First-principles data

Compound, Case, Theory, "HOMO level, with the atom-side vacuum level as zero [eV]", Lowest unoccupied level relative to vacuum on the atom side [eV]
one Cs atom on free-standing monolayer 1H-WSe2 with one Se vacancy in the upper face, "where it lands from above, in a periodic sheet of 80 atoms", r²SCAN+rVV10, -3.82, -3.18